First-principles data

Calculations on Pt on Si's site next to interstitial F in diamond cubic Si in Fd-3m (charge 0, spin 1/2, about Cs symmetry, nucleus: Si with 4 Si at 2.35 to 2.37 Å, 3.81 Å from the atom with the most spin, mean of 2 alike) with DD-PBE0 on HSE06 geometries (remark: sensitive to the k-mesh) yield a net spin on the atom (in its Voronoi cell) of 0.041 electrons.
With r2SCAN on HSE06 geometries, we obtain for an Al–F defect pair (Al<sub>Hf</sub>–F<sub>i</sub>) in monoclinic hafnium oxide in P2<sub>1</sub>/c, no. 14 (charge -1, spin 1/2, about C1 symmetry, nucleus: Hf with 8 O at 2.04 to 2.33 Å, 2.22 Å from the atom with the most spin) (remark: this charge is never the stable one) a net spin on the atom (in its Voronoi cell) of -0.012 electrons.
Calculations on an interstitial Fe atom in 4H-silicon carbide in P6<sub>3</sub>mc, no. 186 (4H polytype, charge -1, spin 1/2, about C1 symmetry, nucleus: Si with 4 C at 1.88 to 2.03 Å and 1 Fe at 2.19 Å, 2.19 Å from the atom with the most spin) with DD-PBE0 on HSE06 geometries yield a net spin on the atom (in its Voronoi cell) of 0.004 electrons.
Calculations on a C–O defect pair (C<sub>Si</sub>–O<sub>N</sub>) in β-silicon nitride (charge 0, spin 1/2, on the N site with 3 Si at a mean 1.73 Å, about Cs symmetry, nucleus: Si with 4 N at 1.72 to 1.76 Å, 2.72 Å from the atom with the most spin, mean of 2 alike) with PBEsol on HSE06 geometries yield a net spin on the atom (in its Voronoi cell) of 0.013 electrons.